Simulation summary

Task: estimate the DFT (PBEsol) result for GeSi₆Sn₅ (space group P1) (remark: doubtful: the cell and its end members may not have kept one structure).
Answer: energy relative to the composition-weighted average of SiGe and SnSi in their P21 forms 7.132 meV atom⁻¹